compound & symmetry & method & result \\
\hline
UW4C4 & P4/m & r2SCAN meta-GGA & ⟨V_Bader⟩(U) 16.2 Å^3; ⟨V_Bader⟩(W) 13.5 Å^3; ⟨V_Bader⟩(C) 10.1 Å^3 \\
Mg6Pd5Pt & Cmmm & r2SCAN meta-GGA & ⟨V_Bader⟩(Mg) 5.4 Å^3; ⟨V_Bader⟩(Pd) 25.2 Å^3; ⟨V_Bader⟩(Pt) 29.0 Å^3 \\